tetragonal Al₂NP in P4̄m2 (using the Ga₂NP cell parameters) was studied in GGA-PBEsol, where its bulk modulus B_0 equals 105 GPa. Within GGA-PBE, orthorhombic Ba₂LaCu₃O₇ in Pmmm ((001) biaxial strain, ε = +3%) is found to have a distance from Cu to its farthest first-shell neighbor of 2.137 Å and a strain perpendicular to the (001) plane of -2.369 %.